## Zn2SeTe in P-4m2
GW (G0W0 from PBE) results
calculated lowest direct band-gap energy E_dir: 1.647 eV
experimental value: ZnSe0.5Te0.5 (alloy, F-43m): band gap 2.12 eV

## ZrSi2Ge3 in I-4m2
PBE results
formation energy from the elements: 0.23 eV atom⁻¹

## Sr3Ti2SnO9 (strontium titanium tin oxide) in P4/mmm
MACE-MPA-0 (machine-learned potential) results
formation energy from the elements: -2.97 eV atom⁻¹

## NaMoO3 in R-3c, started as R-3c
PBE results
DOS near EF (about ±0.2 eV): 0.220 states/eV per atom

## thortveitite-type scandium pyrosilicate, ε_biax = +1% in the (001) plane
rigid-ion Morse (force field) results
E(ε) − E(0): 1.680 meV atom⁻¹
half-trace of the in-plane stress tensor (compression negative): 2.248 GPa

## Ba2HfPbO6 (barium hafnium lead oxide) in P4/mmm
MACE-MPA-0 (machine-learned potential) results
bulk elastic modulus: 132 GPa

## nickel dibromide, isolated sheet, -1% in-plane uniaxial strain perpendicular to the shortest lattice vector
PBE results
net spin moment: 0.67 μB/atom

## Li2TaNbO6 (lithium tantalum niobium oxide) in R3, at p = 8 GPa
PBEsol results
lowest zone-centre optic mode frequency (negative when imaginary): 157.3 cm⁻¹
orientationally averaged electronic relative permittivity εr,∞: 5.452
n_avg (long-wavelength limit, mean over directions): 2.335
birefringence Δn (ne − no): 0.011

## In4ISe2S in Cm
LDA results
DOS near EF (about ±0.2 eV): 0.448 states/eV per atom

## CdZn3Se2Te2 in Pm, at p = 1.5 GPa
WC results
calculated energy gap: 0.52 eV

## Y3Sc2GaN6 in P3m1
PET-OMat-S (machine-learned potential) results
mean atomic volume: 12.8 Å3/atom

## ZrSi4C5 in I-4
PBEsol results
lowest zone-centre optic mode frequency (negative when imaginary): 226.4 cm⁻¹
orientationally averaged electronic relative permittivity εr,∞: 10.38
n_avg (long-wavelength limit, mean over directions): 3.222